[r2SCAN meta-GGA] Ba1 Si1 Sr1 in Pnma, at T = 600 K: κL = 0.67 W/m-K, kL (no isotope scattering) = 0.67 W/m-K, κ_lat (grain size 100 nm) = 0.58 W/m-K, lattice thermal diffusivity αL = 0.59 mm²/s, isochoric heat capacity Cv = 1.13 MJ/(m³ K), anharmonic phonon linewidth as a percentage of phonon frequency (weighted by heat capacity) = 6.6
[r²SCAN+U] Ho1 O3 V1 in Pnma, at T = 300 K: κL = 6.6 W/m-K, kL (no isotope scattering) = 6.7 W/m-K, κ_lat (grain size 100 nm) = 4.2 W/m-K, lattice thermal diffusivity αL = 2.3 mm²/s, isochoric heat capacity Cv = 2.92 MJ/(m³ K), anharmonic phonon linewidth as a percentage of phonon frequency (weighted by heat capacity) = 1.9
[r²SCAN+U] Li3 Ni2 O6 Sb1 in C2/m, at T = 300 K: κL = 4.8 W/m-K, kL (no isotope scattering) = 4.8 W/m-K, κ_lat (grain size 100 nm) = 3.5 W/m-K, lattice thermal diffusivity αL = 1.4 mm²/s, isochoric heat capacity Cv = 3.42 MJ/(m³ K), anharmonic phonon linewidth as a percentage of phonon frequency (weighted by heat capacity) = 4.8
[r²SCAN+U] F4 Mg1 V1 in Cmmm, at T = 600 K: κ_lat (a axis) = 6.4 W/m-K, lattice thermal conductivity along the b axis = 6.1 W/m-K, phonon thermal conductivity parallel to c = 9.7 W/m-K
[r2SCAN meta-GGA] calcium magnesium oxide in Pmmn, at T = 300 K: κL = 6.1 W/m-K, kL (no isotope scattering) = 6.1 W/m-K, κ_lat (grain size 100 nm) = 4.4 W/m-K, lattice thermal diffusivity αL = 2.1 mm²/s, isochoric heat capacity Cv = 2.87 MJ/(m³ K), anharmonic phonon linewidth as a percentage of phonon frequency (weighted by heat capacity) = 5.7
[r2SCAN meta-GGA] CuAu-ordered Ga0.5Al0.5N, at T = 300 K: κL = 140 W/m-K, kL (no isotope scattering) = 150 W/m-K, κ_lat (grain size 100 nm) = 46 W/m-K, lattice thermal diffusivity αL = 58 mm²/s, isochoric heat capacity Cv = 2.48 MJ/(m³ K), anharmonic phonon linewidth as a percentage of phonon frequency (weighted by heat capacity) = 0.33
[r²SCAN+U] B4 Bi1 Cr3 O12 in R32, at T = 300 K: κL = 9.2 W/m-K, kL (no isotope scattering) = 9.2 W/m-K, κ_lat (grain size 100 nm) = 6.3 W/m-K, lattice thermal diffusivity αL = 3.5 mm²/s, isochoric heat capacity Cv = 2.60 MJ/(m³ K), anharmonic phonon linewidth as a percentage of phonon frequency (weighted by heat capacity) = 0.97
[r2SCAN meta-GGA] Al2 Ca1 Ge2 O8 in P-3, at T = 300 K: κL = 6.4 W/m-K, kL (no isotope scattering) = 6.4 W/m-K, κ_lat (grain size 100 nm) = 4.2 W/m-K, lattice thermal diffusivity αL = 3.0 mm²/s, isochoric heat capacity Cv = 2.11 MJ/(m³ K), anharmonic phonon linewidth as a percentage of phonon frequency (weighted by heat capacity) = 1.8
[r²SCAN+rVV10] Ba8 S1 Se3 Te4 in R-3m, at T = 600 K: κL = 1.8 W/m-K, kL (no isotope scattering) = 1.9 W/m-K, κ_lat (grain size 100 nm) = 1.5 W/m-K, lattice thermal diffusivity αL = 1.7 mm²/s, isochoric heat capacity Cv = 1.06 MJ/(m³ K), anharmonic phonon linewidth as a percentage of phonon frequency (weighted by heat capacity) = 3.8
[r2SCAN meta-GGA] promethium oxide in P-3m1, at T = 600 K: κL = 2.8 W/m-K, kL (no isotope scattering) = 2.8 W/m-K, κ_lat (grain size 100 nm) = 2.4 W/m-K, lattice thermal diffusivity αL = 1.1 mm²/s, isochoric heat capacity Cv = 2.62 MJ/(m³ K), anharmonic phonon linewidth as a percentage of phonon frequency (weighted by heat capacity) = 6.8
[r²SCAN+rVV10] Mo1 S4 Se4 W3 in P3m1, at T = 300 K: κL = 64 W/m-K, kL (no isotope scattering) = 77 W/m-K, κ_lat (grain size 100 nm) = 21 W/m-K, lattice thermal diffusivity αL = 34 mm²/s, isochoric heat capacity Cv = 1.89 MJ/(m³ K), anharmonic phonon linewidth as a percentage of phonon frequency (weighted by heat capacity) = 0.20
[r2SCAN meta-GGA] K2 O4 Sr1 Zn2 in C2/m, at T = 300 K: κL = 2.8 W/m-K, kL (no isotope scattering) = 2.8 W/m-K, κ_lat (grain size 100 nm) = 2.1 W/m-K, lattice thermal diffusivity αL = 1.3 mm²/s, isochoric heat capacity Cv = 2.15 MJ/(m³ K), anharmonic phonon linewidth as a percentage of phonon frequency (weighted by heat capacity) = 5.2